formula; space group; theory; density of states N(E) averaged over approximately E_F ± 0.2 eV [states/eV per atom]; shear modulus (VRH average) [GPa]; VRH-averaged elastic modulus E [GPa]; isotropic Poisson ratio (VRH); longitudinal wave velocity of the polycrystalline aggregate [km s⁻¹]; transverse acoustic velocity v_T in polycrystalline form [km s⁻¹]
Ti2Co2Al; Immm, orthorhombic; HSE06 hybrid DFT; 0.381; 64.48; 172.3; 0.336; 6.621; 3.290